| formula | space group | case | theory | remark | result |
|---|---|---|---|---|---|
| hydrogen-passivated Si0.5Ge0.5(100)-2×1 surface with a single H bonded to every dimer atom | - | etch step (*Ge)Si(OH)3 + H2O(g) → *GeH + Si(OH)4(g) (H2O breaking the last Si-Ge back bond; once the site has reacted with 2 H2O), Si site with initial Si-O bond lengths of 1.63, 1.64 and 1.64 Å and Si-Ge of 2.39 Å, cleavage of the 2.39 Å bond, 1.22 nm² surface cell | HSE06-D3(BJ)//r2SCAN+rVV10 | r2SCAN+rVV10 missed its lab check on barriers; one random arrangement of the alloy | intrinsic activation barrier (referenced to the adsorbed reactants) 1.22 eV; transition-state energy relative to the separated reactants 0.79 eV |
| aqueous cleavage of the Si-C bond of Si(OH)3-CH2NH2 (a cluster model of a low-k film, as made or after a plasma) by acid hydrolysis with H3O⁺ | - | 1 M etchant, 3 more waters treated explicitly, associative channel | ωB97M-V/SMD//B3LYP-D4 | this method missed its lab check | electronic energy ΔE of the prereaction complex referenced to the free reactants -122.1 kJ/mol; relative electronic energy of TS1 (Si–O bond forming, separated reactants = 0) -86.3 kJ/mol; ΔEel(separated reactants → intermediate adduct) -89.1 kJ/mol; relative electronic energy of TS2 (Si–C scission with 2 H transfers, separated reactants = 0) 41.0 kJ/mol; electronic energy of the product complex relative to the isolated reactants -228.6 kJ/mol |
| elemental ruthenium | P63/mmc | intrinsic I2 fault on the (0001) plane, 2% biaxial compressive strain in the plane | LDA on r2SCAN geometries | not checked against measurements | fault energy per unit area 601 mJ/m² |
| reactant complex of the gas-phase oxidative addition Ir(C2H4)Cp + CH3CH2I → Ir(C2H4)(C2H5)CpI | - | spin multiplicity 1 | PW6B95-D3(BJ)//ωB97X-D3(BJ) | not checked against measurements | ΔH_298 with respect to the isolated reactants -100.8 kJ/mol |
| the aqueous cleavage of the Ga-Sb bond of GaCl2(H2O)-SbH2 (a cluster model of GaSb) by HF | - | 3 further explicit waters, etchant at 1 mol/L, a path on which the metal first binds the new group | r2SCAN-D4/SMD//B3LYP-D4 | this method missed its lab check; includes the metal's uptake of water; the metal may hold too few waters | Gibbs free energy of the product complex relative to the separated reactants at 25 °C -8.3 kJ/mol |
| inward diffusion of O at the Si-terminated MnP-type RhSi(011) surface | - | axes b < a < c, 1.3 O atoms/nm², from its most stable site up to 2.15 Å deep to that 2.15 to 4.3 Å deep | BEEF-vdW on rescaled rev-vdW-DF2 geometries | not checked against measurements | overall ΔE‡ (no ZPE correction) 0.36 eV |
| C5H7O2⁻ binding to [Al(H2O)6]³⁺ in water to give [Al(C5H7O2)(H2O)4]²⁺ with release of 2 H2O | - | ligand, in any protonation state: acetylacetonate | ωB97M-V/SMD//B3LYP-D4 with 12 explicit outer waters plus a DLPNO-CCSD(T) correction found without them | the same calculation in ωB97M-V/SMD missed its lab check; the method's mean absolute error on like measurements is 2.3 log units | log K for binding at 25 °C 13.4 |
| bare tungsten(110) | - | reaction [C5H4N]* + HfCp2Me2 → Me* + [C5H4N]Hf(C5H5)2Me* (HfCp2Me2 = bis(cyclopentadienyl)dimethylhafnium) at a full inhibitor layer of pyridine (bound by pyridine → C5H4N* + ½ H2; 4.7 per nm²), less one molecule per cell,, in-plane cell area 1.48 nm² | optB88-vdW//r2SCAN+rVV10 | not checked against measurements; from a constrained structure, not a true saddle | transition-state energy relative to the separated reactants 1.21 eV; ΔE‡ (from the adsorbed state) 2.32 eV |